Computed values

[r²SCAN] NdPO4 (P6222): zz component of the P electric-field-gradient tensor in its principal axis system = -0.70 ×10²¹ V/m², P-site field-gradient asymmetry parameter = 0.27, zz component of the O electric-field-gradient tensor in its principal axis system = 7.53 ×10²¹ V/m², O-site field-gradient asymmetry parameter = 0.25, O quadrupolar coupling magnitude = 4.66 MHz, highest nuclear quadrupole resonance frequency of oxygen = 1.38 MHz
[r²SCAN+rVV10] Ba2SrSiO (#123): CIELAB lightness L* = 67, a* = -1, CIELAB b* = 0.00, CIELAB chroma C* = 1
[r²SCAN+rVV10] Ba2MnAu3Sb4 (#115): density = 8.87 g cm⁻³
[r²SCAN] Ag4F3 (Amm2): unscreened Drude plasma frequency ħω_p = 2.83 eV, lowest unscreened intraband plasma energy over electric-field directions = 0.39 eV, energy of the lowest plasmon mode = 2.02 eV, extent of the optically clear region above the plasmon energy = 0.00 eV, absorptance averaged over the solar spectrum in the opaque limit = 66 %, visible light transmittance of a 10 nm film = 73 %
[r²SCAN] YZrAs (P4/nmm): worst-axis resistivity scaling figure of merit ρ0 × λ = 43.0 ×10⁻¹⁶ Ω m², spin polarization of the current = 27 %
[r²SCAN] Y6As2PSe3 (C2/m): real part of the dielectric constant at a wavelength of 633 nm = 2.5, ε2 at 633 nm = 1.2
[r²SCAN] LiInSiO4 (#62): effective mass of electrons = 0.42 m0
[r²SCAN] Y3Ag4Ga2 (#12): average partial charge on yttrium by Bader partitioning = 1.70 e, average partial charge on silver by Bader partitioning = -0.97 e, average partial charge on gallium by Bader partitioning = -0.62 e
[r²SCAN] Ti4Co2In5 (#10): magnetic moment per atom = 0.00 μB per atom
[r²SCAN] Sr2IrPd3Ga4 (#115): Sr 4d projected DOS at the Fermi level (states/eV per Sr atom) = 0.38, Ir 5d projected DOS at the Fermi level (states/eV per Ir atom) = 0.36, Pd 4d projected DOS at the Fermi level (states/eV per Pd atom) = 0.19, Ga 4s projected DOS at the Fermi level (states/eV per Ga atom) = 0.061, Ga 4p projected DOS at the Fermi level (states/eV per Ga atom) = 0.46
[r²SCAN+rVV10] PtBi2 (#58): density of states at the Fermi energy including spin-orbit interaction = 0.42 per eV per atom
[r²SCAN] RhTeS (P21/c): formation enthalpy = -0.41 eV atom⁻¹
[r²SCAN+rVV10] La6SbAs3Te2 (#12): La 5d projected DOS at the Fermi level (states/eV per La atom) = 0.57, La 4f projected DOS at the Fermi level (states/eV per La atom) = 0.079, Sb 5s projected DOS at the Fermi level (states/eV per Sb atom) = 0.002, Sb 5p projected DOS at the Fermi level (states/eV per Sb atom) = 0.096, As 4s projected DOS at the Fermi level (states/eV per As atom) = 0.002, As 4p projected DOS at the Fermi level (states/eV per As atom) = 0.062
[r²SCAN+rVV10] La2GaAs (#63): centroid of the occupied Ga 4p PDOS (EF = 0) = -1.31 eV, 4s-projected electron count per As site in the occupied bands = 1.5, centroid of the occupied As 4s PDOS (EF = 0) = -10.23 eV, 4p-projected electron count per As site in the occupied bands = 3.8, centroid of the occupied As 4p PDOS (EF = 0) = -2.31 eV
[r²SCAN] HoCoC (#131): average partial charge on holmium by Bader partitioning = 1.73 e, average partial charge on cobalt by Bader partitioning = -0.06 e, average partial charge on carbon by Bader partitioning = -1.66 e
[r²SCAN+U] Na6NiF8 (#225): magnetic moment per atom = 0.13 μB per atom
[r²SCAN+rVV10] PaTe3 (#11): m(Pa) = 0.53 μ_B
[r²SCAN+rVV10 shifted to the HSE06 gap] C12H10BiBr3N2 (P-1): refractive index at 44° from [001] at a wavelength of 589 nm = 1.89, refractive index for 589 nm light polarised at an angle of 40° to the b-axis = 2.13, n (λ = 589 nm, E at 26° to a) = 2.40
[r²SCAN] Ti6In2Ge (P-62m): Fermi-level density of states = 0.69 per eV per atom
[r²SCAN] Zr2Pd4Zn3 (#12): reflectance at 450 nm = 48 %, reflectance at 550 nm = 51 %, reflectance at 633 nm = 53 %, reflectance at 650 nm = 54 %
[r²SCAN] Sr4MgTi3O12 (#229): absorptive part of the interband relative permittivity at 3 eV = 0.11, absorptive part of the interband relative permittivity at 5 eV = 4.8
[r²SCAN] Ni6Cu2N (#225): 3d-projected electron count per Ni site in the occupied bands = 8.8, centroid of the occupied Ni 3d PDOS (EF = 0) = -1.87 eV, 3d-projected electron count per Cu site in the occupied bands = 9.8, centroid of the occupied Cu 3d PDOS (EF = 0) = -2.48 eV, 2p-projected electron count per N site in the occupied bands = 4.2, centroid of the occupied N 2p PDOS (EF = 0) = -7.48 eV
[r²SCAN+rVV10] TlZnInCl6 (#149): average partial charge on thallium by Bader partitioning = 0.80 e, average partial charge on zinc by Bader partitioning = 1.24 e, average partial charge on indium by Bader partitioning = 1.75 e, average partial charge on chlorine by Bader partitioning = -0.63 e
[r²SCAN+U] Cs3CaNp2O9 (#156): closest Np–O contact distance = 1.97 Å, closest Ca–O contact distance = 2.41 Å, closest Cs–O contact distance = 3.08 Å